Computed values

Q: What does r²SCAN give for Cu2Ba3O5 [P-1]?
A: The total magnetic moment per atom is 0.0 Bohr magnetons per atom.

Q: What does r2SCANh give for Cu3BaO4 [P2/m]?
A: The theoretical direct gap Eg^dir is 2.38 eV, the mass density is 6.39 g/cm^3 and the energy relative to competing phases is 98 meV atom⁻¹.

Q: What does r2SCAN with spin-orbit coupling, self-consistent give for Zn2Ir2Mn4C [P4/mmm]?
A: The self-consistent r2SCAN magnetocrystalline anisotropy constant K is -6.16 MJ/m³ and the magnetocrystalline anisotropy energy per magnetic site in r2SCAN with self-consistent spin-orbit coupling is -1.121 meV.

Task: estimate the r²SCAN result for ZrY4Si [P4mm].
Answer: E_form -0.2 eV/atom

Task: estimate the r2SCAN+U result for RhScNiO5 [P21/c].
Answer: maximum on-site magnetic moment 1.02 μ_B, volume magnetization μ0M 0.00 T and magnitude of the spin polarisation P at the Fermi energy 100 %

Q: What does r2SCAN+U give for LiSr6Cu2O9 [Immm]?
A: The E_form is -2.4 eV/atom.

Task: estimate the r²SCAN result for VRuLi2O6 [Pc].
Answer: mass density 4.57 g/cm^3, energy relative to competing phases 39 meV atom⁻¹ and cohesion energy 5.10 eV/atom

Q: What does HSE06 give for SbB2O3F3 [P-1]?
A: The theoretical Eg is 6.2 eV.